DFT results

We ran r²SCAN on the (0001) surface of Cu9Pb2Sn8 (P-3m1) (slab: large) and found that its ΔE_H* (r2SCAN) is 0.21 eV.
When the (0001) facet of Au3Ir10Ni5 (No. 164) (slab: large) is calculated with r²SCAN, the ΔE_H* (r2SCAN) is 0.12 eV, the ΔE_O* (r2SCAN) is 1.89 eV and the E_ads(H) − E_ads(O) (r2SCAN) is -1.77 eV.
We ran r²SCAN on the (111) facet of GeLi3 (No. 225) (slab: large) and found that its ΔE_H* (r2SCAN) is -0.29 eV, its CH3 adsorption energy (r2SCAN) is 0.86 eV and its r2SCAN adsorption energy of H relative to that of CH3 is -1.15 eV.
We ran r²SCAN on the (011) surface of CoAs (Pnma) (slab: large) and found that its ΔE_H* (r2SCAN) is -0.18 eV, its ΔE_S* (r2SCAN) is -0.47 eV and its E_ads(H) − E_ads(S) (r2SCAN) is 0.29 eV.
We ran r²SCAN on the (001) surface of Pd4AsS7 (P1) (slab: large) and found that its ΔE_H* (r2SCAN) is -0.10 eV, its ΔE_S* (r2SCAN) is 0.96 eV and its E_ads(H) − E_ads(S) (r2SCAN) is -1.06 eV.
When AsGeNi4 (No. 62) (slab: large) is calculated with r²SCAN, the ΔE_H* (r2SCAN) is -0.45 eV, the ΔE_Cl* (r2SCAN) is -1.29 eV and the E_ads(H) − E_ads(Cl) (r2SCAN) is 0.83 eV.
We ran r²SCAN on the (0001) facet of C16Hf8LiS12Ti16 (No. 160) (slab: large) and found that its ΔE_H* (r2SCAN) is -0.14 eV.
When the (102) surface of Cu4CdFeIn2Te8 (P-4) (slab: large) is calculated with r²SCAN, the ΔE_H* (r2SCAN) is 0.21 eV, the CO adsorption energy (r2SCAN) is -0.79 eV and the r2SCAN adsorption energy of H relative to that of CO is 1.00 eV.
When the (001) surface of Sc2Zr3C3O3 (P21/m) (slab: large) is calculated with r²SCAN, the ΔE_H* (r2SCAN) is -0.20 eV.
We ran r²SCAN on the (110) surface of Co8Zn3Ge5 (Pm-3m) (slab: large) and found that its ΔE_H* (r2SCAN) is -0.65 eV.
When MgN3Ti2 (No. 12) is calculated with r²SCAN, the ΔE_H* (r2SCAN) is 0.12 eV.
We ran r²SCAN on the (113) facet of Fe3Pd8 (No. 12) and found that its ΔE_H* (r2SCAN) is -0.55 eV, its ΔE_O* (r2SCAN) is 0.53 eV and its E_ads(H) − E_ads(O) (r2SCAN) is -1.08 eV.
We ran r²SCAN on the (100) facet of HfSc6Se8 (No. 225) (slab: large) and found that its ΔE_H* (r2SCAN) is -0.34 eV.
We ran r²SCAN on the (001) surface of CrCo2Pt4 (C2/m) (slab: large) and found that its ΔE_H* (r2SCAN) is -0.50 eV, its ΔE_O* (r2SCAN) is 0.99 eV and its E_ads(H) − E_ads(O) (r2SCAN) is -1.48 eV.
When the (001) facet of AsPd3S5 (No. 19) is calculated with r²SCAN, the ΔE_H* (r2SCAN) is -0.14 eV.
When the (011) facet of cobalt monogermanide (CoGe) (No. 62) (slab: large) is calculated with r²SCAN, the ΔE_H* (r2SCAN) is -0.43 eV, the ΔE_S* (r2SCAN) is -1.32 eV and the E_ads(H) − E_ads(S) (r2SCAN) is 0.89 eV.